Q: What does r²SCAN+rVV10 on rescaled rev-vdW-DF2 geometries give for Ge in place of one Mo atom 0.1 Å below the Mo/Si-terminated tetragonal MoSi2(110) surface (remark: the same calculation in rev-vdW-DF2 missed its lab check on pure metals)?
A: The energy to replace one molybdenum atom with germanium using the elemental solids as reservoirs is 1.94 eV and the E_seg (vs. equivalent site 4.6 Å deep, negative when this site is preferred) is -3.56 eV.

Q: What does BEEF-vdW on rescaled rev-vdW-DF2 geometries give for Pd in place of one Ru atom in the top plane of the Ru(0001) surface (remark: the same calculation in rev-vdW-DF2 missed its lab check on pure metals)?
A: The energy to replace one ruthenium atom with palladium using the elemental solids as reservoirs is -0.26 eV and the E_seg (vs. equivalent site 4.2 Å deep, negative when this site is preferred) is -0.78 eV.

Task: estimate the BEEF-vdW on rescaled rev-vdW-DF2 geometries result for Ru in place of one Mo atom 3.0 Å below the Mo(100) surface (remark: the same calculation in rev-vdW-DF2 missed its lab check on pure metals).
Answer: energy to replace one molybdenum atom with ruthenium using the elemental solids as reservoirs 0.57 eV and E_seg (vs. equivalent site 4.6 Å deep, negative when this site is preferred) 0.18 eV

Task: estimate the rev-vdW-DF2 result for one Ta atom filling a single Pt vacancy 4.0 Å beneath the Si-terminated (011) facet of PtSi (indexed with b < a < c) (remark: this method missed its lab check on pure metals).
Answer: energy to replace one platinum atom with tantalum using the elemental solids as reservoirs 1.12 eV

Task: estimate the r²SCAN+rVV10 on rescaled rev-vdW-DF2 geometries result for P in place of one Ti atom 4.2 Å below the Si-terminated C49-TiSi2(021) surface (axes a < c < b, P relaxes off the site) (remark: the same calculation in rev-vdW-DF2 missed its lab check on pure metals; the real surface would probably be partly covered by its own adatoms).
Answer: P-on-Ti defect formation energy E_f (chemical potentials: gas-phase PH3 − 3/2 H2 for P, elemental solid for Ti) 4.34 eV

Task: estimate the r²SCAN+rVV10 on rescaled rev-vdW-DF2 geometries result for Zn in place of one Al atom 5.4 Å below the Al-terminated Al3Ti(110) surface (remark: the same calculation in rev-vdW-DF2 missed its lab check on pure metals).
Answer: energy to replace one aluminum atom with zinc using the elemental solids as reservoirs 0.53 eV

Q: What does BEEF-vdW on rescaled rev-vdW-DF2 geometries give for Br in place of one Al atom in the top plane of the Al-terminated RuAl(100) surface (remark: the same calculation in rev-vdW-DF2 missed its lab check on pure metals; metastable, as the impurity lies over 1 eV lower away from the site)?
A: The reaction energy for substituting Br for Al, consuming HBr(g) and yielding ½ H2(g) and Al(s) is 1.98 eV and the E_seg (vs. equivalent site 5.8 Å deep, negative when this site is preferred) is -2.77 eV.

Q: What does rev-vdW-DF2 give for one In atom replacing one Si atom 1.9 Å under the Si-terminated (10-12) face of TaSi2 (remark: this method missed its lab check on pure metals)?
A: The In-on-Si defect formation energy E_f (chemical potentials: gas-phase InH3 − 3/2 H2 for In, elemental solid for Si) is 0.11 eV and the E_seg (vs. equivalent site 4.2 Å deep, negative when this site is preferred) is 0.25 eV.

Task: estimate the r²SCAN+rVV10 on rescaled rev-vdW-DF2 geometries result for Zn_Co in FM Co(0001) (site depth 4.0 Å) (remark: the same calculation in rev-vdW-DF2 missed its lab check on pure metals).
Answer: substitution energy of Zn for Co relative to solid Zn and ferromagnetic bulk Co 0.26 eV

Task: estimate the BEEF-vdW on rescaled rev-vdW-DF2 geometries result for a single fluorine solute atom on a substitutional site 1.5 Å below the (100) surface of tungsten (F shifts off the site during geometry optimization) (remark: the same calculation in rev-vdW-DF2 missed its lab check on pure metals; metastable, as a structure with a displaced host atom lies over 1 eV lower).
Answer: reaction energy for substituting F for W, consuming HF(g) and yielding ½ H2(g) and W(s) 4.55 eV and E_seg (vs. equivalent site 4.6 Å deep, negative when this site is preferred) -0.66 eV

Task: estimate the RPBE on r²SCAN geometries result for substitutional Ru on the Ti site in amorphous Ti42Si8N50 (mean value over the sites sampled) (remark: not checked against measurements; a learned potential made the glass).
Answer: E_sub (vs. bulk Ru and bulk Ti) 2.63 eV

Q: What does RPBE on rescaled rev-vdW-DF2 geometries give for a single oxygen solute atom on a substitutional site 4.5 Å below the (0001) surface of titanium (O shifts off the site during geometry optimization) (remark: the same calculation in rev-vdW-DF2 missed its lab check on pure metals; magnetic, but relaxed without spin)?
A: The O_Ti defect formation energy with chemical potentials from gas-phase H2O minus H2 for O and the elemental solid for Ti is -0.80 eV.

Task: estimate the r²SCAN+rVV10 on rescaled rev-vdW-DF2 geometries result for a single boron solute atom on a substitutional site 5.4 Å below the (100) surface of copper (remark: the same calculation in rev-vdW-DF2 missed its lab check on pure metals).
Answer: B-on-Cu defect formation energy E_f (chemical potentials: gas-phase BH3 − 3/2 H2 for B, elemental solid for Cu) 0.78 eV

Q: What does r²SCAN+rVV10 on rescaled rev-vdW-DF2 geometries give for Ti in place of one Rh atom in the top plane of the stepped Rh(211) surface (remark: the same calculation in rev-vdW-DF2 missed its lab check on pure metals; the slab may have a lower magnetic state)?
A: The energy to replace one rhodium atom with titanium using the elemental solids as reservoirs is -2.28 eV and the E_seg (vs. equivalent site 4.5 Å deep, negative when this site is preferred) is 0.09 eV.

Q: What does r²SCAN+rVV10 on rescaled rev-vdW-DF2 geometries give for Ta in place of one Nb atom 4.1 Å below the Si-terminated NbSi2(10-12) surface (remark: the same calculation in rev-vdW-DF2 missed its lab check on pure metals)?
A: The energy to replace one niobium atom with tantalum using the elemental solids as reservoirs is 0.22 eV.

Q: What does r²SCAN+rVV10 on rescaled rev-vdW-DF2 geometries give for substitutional S at the Al site 2.7 Å below the Al-terminated γ-TiAl(110) surface (4-atom cell indexing) (remark: the same calculation in rev-vdW-DF2 missed its lab check on pure metals; the slab may have a lower magnetic state)?
A: The S_Al defect formation energy with chemical potentials from gas-phase H2S minus H2 for S and the elemental solid for Al is 0.54 eV and the E_seg (vs. equivalent site 5.5 Å deep, negative when this site is preferred) is 0.16 eV.